Calculated properties

Compound, Case, Method, Remark, Result
amorphous HfO2 with 6.7 OH per nm², "recoil ejection of OH from the surface, OH with 1 O-Hf bond to the surface given a translational kick straight out along the normal, its O starting 0.54 Å under the highest atom, in a 1.19 nm² cell at 0 K", PBEsol on r²SCAN geometries, not checked against measurements; a learned potential made the glass, frozen-atom removal energy (to take neutral OH far away with every atom frozen) 6.20 eV
InGaZnO₄ in the amorphous phase, "Zn atom (bonded to 4 O; 3.79 Å from the defect) at interstitial H (charge -1; as H on metal; nearest metals Zn at 1.7 Å, Zn at 1.8 Å, In at 2.2 Å, Zn at 2.5 Å and In at 3.2 Å)", HSE06 on r²SCAN geometries, such values missed their lab check; a learned potential made the glass; usually not the lowest form at this charge, quadrupole coupling C_Q of ⁶⁷Zn -15.8 MHz
"methylated amorphous SiO2 (a model of SiOCH), with 2.8 Si-CH3 and 1.4 OH per nm²", "HfCl4 adsorbed, 1.45 nm² cell", r²SCAN+rVV10, not checked against measurements; one patch of a glass that a learned potential made; the slab may have a lower form, molecular adsorption energy (negative if bound) -0.98 eV
Al vacancy on Al-terminated D513 Ni2Al3(0001), "lowest-energy termination, no surface reconstruction", PBEsol, the same calculation in r2SCAN missed its lab check on pure metals' adatoms; this ideal face wouldn't be stable in equilibrium, "migration barrier 1.16 eV; activation energy of diffusion, formation plus migration (stoichiometric crystal at 300 °C) 2.77 eV"